With HISS, we obtain for a dangling O bond (one Si back-bond) in the near-interface region of SiO₂ on Si(111) (4.2 Å into the a-SiO₂ from interface 1) (remark: one site in one model; shallow levels aren't counted; the defect moves or rebonds away from this site; its rebonding leaves an atom further out short of a bond) a stable charge with the Fermi level at the VBM of Si of 1 e and a stable charge with the Fermi level at the CBM of Si of 0.00 e.